First-principles data

[r2SCAN+rVV10] C₂H₁₀AlN (P2₁/c, monoclinic): effective mass of electrons = 1.50 m₀
[r2SCAN+rVV10] C26H42N4 (P-1): effective mass of electrons = 8.20 m₀
[r2SCAN+rVV10] HfSSe (C2/m, monoclinic): effective mass of electrons = 0.47 m₀
[DFT-r2SCAN] Ca₃Ga₄O₉ (Cmm2, orthorhombic): effective mass of electrons = 0.39 m₀
[r2SCAN+rVV10] C₇H₁₃N₃O₃ (P2₁, monoclinic): effective mass of electrons = 19.00 m₀
[DFT-r2SCAN] AgF₅LiRh (C2/c, monoclinic): effective mass of electrons = 3.10 m₀
[r2SCAN+rVV10] Cl₆Cs₂KRb₃ (C2/m, monoclinic): effective mass of electrons = 0.43 m₀
[r2SCAN+rVV10] C₁₆H₂₈N₂O₄ (P1̄, triclinic): effective mass of electrons = 40.00 m₀